Calculated properties

(110)-oriented InAs with a clean surface, etch step SF4(g) → 2 F (each on 1 In) + SF2 (on 1 As) (SF4 breaking its S-F bond), 1.57 nm² cell / r²SCAN+rVV10 (remark: not checked against measurements) / energy change from the separated reactants to the product: -1.43 eV
monoclinic zirconium dioxide, defect pair of an oxygen monovacancy and a substitutional germanium impurity at the zirconium site (V_{O}–Ge_{Zr}), charge -1, spin 1/2, on the O site with 3 Zr at a mean 2.09 Å, about C1 symmetry, nucleus: Zr with 6 O at 2.03 to 2.19 Å, 3.5 Å from the atom with the most spin / hybrid DFT (HSE06) (remark: the isotropic part is numerically unsure by about 3 MHz; the isotropic part lacks core polarization) / isotropic ⁹¹Zr HFCC: -25.2 MHz